r²SCAN run on monoclinic Mg₂NiAu₃Zn₁₀ in Cm, #8 finished: mean distance from the Ni site to its 11 nearest neighbours = 2.648 Å